First-principles data

* bixbyite In2O3 (Ia-3), Ti on In's site, in its lowest form at each charge: DFT-r2SCAN (remark: not checked against measurements) min eig(Pij), elastic dipole tensor, q = +1, EF − E_VBM = 0 (positive for expansion) -8.2 eV, middle eigenvalue of the elastic dipole tensor, charge state +1, EF at the valence band maximum (positive for lattice expansion) -7.9 eV, largest elastic dipole eigenvalue at charge +1, Fermi energy at the valence-band maximum (positive if the lattice expands) -7.4 eV
* reaction Ru(Cp)* + O* → Ru* + cyclo[CH(O)CHCHCHCH]* on Ru(0001): harmonic transition-state theory on rev-vdW-DF2 (remark: this method missed its lab check on barriers; the saddle is only one stage's, and another may be higher; DFT didn't follow the whole path) log10 of the forward rate constant in site⁻¹ s⁻¹ at 200 °C and unit coverages -13.4, log10 of the forward rate constant in site⁻¹ s⁻¹ at 300 °C and unit coverages -9.2, log10 of the forward rate constant in site⁻¹ s⁻¹ at 400 °C and unit coverages -6.2, log10 of the reverse rate constant in s⁻¹ at 300 °C, per site at unit coverages 4.8
* bulk crystalline MgO (Fm-3m), etch reaction MgO(s) + 2 CF3COOH(g) → Mg(CF3COO)2(g) + H2O(g): ωB97M-V//r2SCAN+rVV10 (remark: only r2SCAN+rVV10 has a lab check's verdict) overall energy of reaction per atom etched 1.00 eV
* (Y, Nb) co-doped monoclinic ZrO2 (P21/c) with 6.25% Y and 6.25% Nb on the cation sites, zero external stress, random alloy modelled by one Zr28Y2Nb2O64 SQS: r2SCAN+rVV10 (remark: not checked against measurements) minimum pseudocubic lattice parameter 5.132 Å, intermediate axis length of the pseudocubic unit cell 5.240 Å, length of the longest pseudocubic cell edge 5.290 Å
* anatase TiO2 with 6 Ge for Ti in 8 formula units, one quasi-random cell, stress-free, space group C2/m, the ideal anatase cell's axes a ≤ b: r2SCAN+rVV10 (remark: this method missed its lab check) soft-mode frequency along the a axis 317 cm⁻¹, ω_soft (E ∥ b) 317 cm⁻¹, c-axis soft-mode frequency 479 cm⁻¹, soft-mode dielectric strength normalised to the sum over all polar phonons (E ∥ a) 0.60, b-axis soft-mode contribution normalized to the b-axis ionic dielectric constant 0.60, ratio of the soft-mode dielectric strength to the ionic permittivity along c 0.82
* Au at the Σ5 (310)[001] symmetric tilt grain boundary in fcc Cu, one solute atom per 0.81 nm²: DFT-r2SCAN (remark: this method missed its lab check) minimum segregation energy over all sites, relative to a substitutional site in bulk Cu (negative if bound) -0.68 eV
* amorphous In-Zn-O with In:Zn = 1:1, In atom (bonded to 6 O; 2.51 Å from the defect) at interstitial H (charge -1; as a hydroxyl; nearest metals Zn at 2.4 Å, Zn at 2.5 Å, In at 2.5 Å, In at 2.6 Å and In at 2.7 Å): HSE06 on r2SCAN geometries (remark: such values missed their lab check, which had only other elements; a learned potential made the glass; it may ionize in a larger cell; metals trap two of the electrons, and in HSE06 such forms are almost never as stable as charge +1; includes a lasting rearrangement of the glass) indium-115 quadrupolar coupling C_Q 214 MHz
* fluorinated m-HfO2(001) with 7.6 bridging F/nm², surface Hf atom (bonded to 4 O and 2 F, and to Cl of the adsorbate; 1.0 Å below the adsorbate-free surface's top heavy atom) beside intact adsorbed HfCl4, adsorption density 0.95 nm⁻²: PBEsol ΔSCF on r2SCAN+rVV10 geometries (remark: its lab check passed, but had no case like this; one of several forms of this termination; the surface is metastable, as it has a lower form; its calibration, in a metal, may not carry over; less sure for a transition metal in a compound) Hf 4f7/2 BE (vs. E_vac of the adsorbate-free surface, one-point calibration to experiment) 22.19 eV
* clean Si(001)-(2×1) with one subsurface P atom just below the reaction site, reaction GeH4(g) → GeH3* + H* (dissociative adsorption) at the two atoms of one dimer (bare Si and bare Si), 2.36 nm² simulation cell: transition-state theory on HSE06-D3(BJ)//r2SCAN+rVV10 (remark: r2SCAN+rVV10 missed its lab check on barriers; its electronic state is in doubt) log10 k (s⁻¹) for barrier crossing from the adsorbed state, 800 °C 10.9, log10 k (s⁻¹) for barrier crossing from the adsorbed state, 1000 °C 11.1
* wurtzite GaN co-doped with Ca (25% of cation sites) and Hf (25% of cation sites), no applied stress, one quasirandom Ga24Ca12Hf12N48 supercell, single-domain homogeneous reversal by way of the h-BN-type structure: r2SCAN+rVV10 (remark: not checked against measurements) ferroelectric switching barrier 128.3 meV per formula unit, end-point energy difference of the switching path (final minus initial) at fixed dopant arrangement -4.9 meV per formula unit, spontaneous polarization Ps (half the switched charge along c) 98.8 μC/cm²
* fluorine adatom on the (111) face of NiSi with both nickel and silicon in the terminating layer: rev-vdW-DF2 shortest F–Si bond length between adsorbate and surface 1.62 Å
* the gas-phase reaction [YPh3]2 → 2 YPh3: ωB97M-V//PBE0-D3(BJ) (remark: not checked against measurements) 298 K dissociation enthalpy 311.8 kJ mol⁻¹, free energy change ΔG for the reaction at 298 K, 1 bar 243 kJ mol⁻¹, free energy change ΔG for the reaction at 500 K, 1 bar 194 kJ mol⁻¹, free energy change ΔG for the reaction at 700 K, 1 bar 146 kJ mol⁻¹
* tetragonal (P42/nmc) Hf0.5Zr0.5O2 with Ga on 6.25% of the cation sites and F on 3.12% of the anion sites, stress-free, one quasi-random Hf15Zr15Ga2O62F2 cell: r2SCAN+rVV10 (remark: the tetragonal cell is distorted, and is tetragonal only on average; the cell is held, and may deform if free) mean Born dynamical charge of Ga 3.32 e, mean Born dynamical charge of Hf 5.25 e, mean Born dynamical charge of Zr 5.33 e, mean Born dynamical charge of O -2.62 e, mean Born dynamical charge of F -1.58 e
* amorphous In-Ga-Zn-O (In:Ga:Zn = 1:4:1), O atom (bonded to 3 Ga; 3.03 Å from the defect) at an O vacancy (charge +2; the missing O was bonded to 3 Ga; nearest metals Ga at 1.8 Å, Ga at 2.1 Å, Ga at 2.3 Å, In at 2.8 Å and Ga at 3.3 Å): DFT-r2SCAN (remark: such values missed their lab check; a learned potential made the glass; includes a lasting rearrangement of the glass) ¹⁷O quadrupole coupling C_Q (eQV_zz/h) -4.95 MHz, ηQ 0.54
* (101) face of alpha-cristobalite SiO2 carrying 4.9 hydroxyls per square nanometre as single silanols, Ga atom (in C6H19GaN3; bonded to 3 N, and to O of the surface) of reacted Ga(NMe2)3 (turned into C6H19GaN3 (with H from the slab, on O)), adsorption density 0.61 nm⁻²: r2SCAN ΔSCF on r2SCAN+rVV10 geometries (remark: its lab check passed, but had no case like this; its calibration, in a metal, may not carry over; other products may be lower) Ga 2p3/2 BE (vs. E_vac of the adsorbate-free surface, one-point calibration to experiment) 1123.17 eV
* a Ga dangling bond (backed by two As and one O) near the interface of Al2O3 on Ga-terminated GaAs(001), 0.7 Å into the GaAs from interface 1, the upper cation-terminated (001) face of GaAs against Al2O3: DFT-r2SCAN (remark: one site in one model; a metastable level in HSE06; the same calculation in HSE06 failed its lab check on Si and SiC) thermodynamic charge transition level ε(+1/0) referenced to the GaAs valence band maximum 0.78 eV